Computed values

## Si(100)-(2×1):F with one F on each dimer atom, etch step (*Si)2(*SiF)GeF + HF(g) → (*Si)(*SiF)GeF2 + *SiH (HF breaking the Ge-Si back bond; Ge in place of the reacting Si atom), lateral cell area of 1.18 nm²
ωB97M-V//r²SCAN+rVV10 results
remark: r2SCAN+rVV10 missed its lab check on barriers
ΔE‡ relative to the adsorbed state: 2.08 eV
E$_{TS}$ − E$_{separated}$ reactants: 1.52 eV
reverse reaction barrier: 1.47 eV

## bond-breaking step that turns adsorbed OSiO into adsorbed SiO plus oxygen adatom on Al/Ir-terminated IrAl(110)
harmonic transition-state theory on optB88-vdW//rev-vdW-DF2 results
remark: the same calculation in rev-vdW-DF2 missed its lab check on barriers; a pose that displaces a surface atom is lower
log10 of the backward rate constant in site⁻¹ s⁻¹ at 300 °C and unit coverages: 9.1